{"formula": "bixbyite In2O3", "case": "substitutional Cl on the O site, charge state +1, C1 symmetry", "xc": "RPBE at r2SCAN's lattice", "⟨d(Cl–In)⟩ over 2 In neighbors of the defect Cl [angstrom]": 2.449}